Simulation summary

With transition-state theory on r2SCAN+rVV10 (no better than guessing on published processes), we obtain for the initial uptake of bis(cyclopentadienyl)dihydridomolybdenum with no inhibitor on a-Si3N4 (4.3 NH2/nm², 4.3 NH/nm²) vs. a-SiO2 (4.1 OH/nm²) (precursor gas at 10 Pa) (remark: this method missed its lab check on sticking probabilities; first steps on ideal surfaces, not a film's selectivity; one patch of a glass that a learned potential made; the limits are for a further step that takes 1 s or no time; the slab has a lower form; this approach missed its lab check on selectivity; uptake on SiO2 may be too high) a lower limit of log10 of the uptake rate on Si3N4 over that on SiO2 (150 °C) of -21.8, a lower limit of log10 of the uptake rate on Si3N4 over that on SiO2 (250 °C) of -14.0, a upper limit of log10 of the uptake rate on Si3N4 over that on SiO2 (150 °C) of -14.4 and a upper limit of log10 of the uptake rate on Si3N4 over that on SiO2 (250 °C) of -11.8.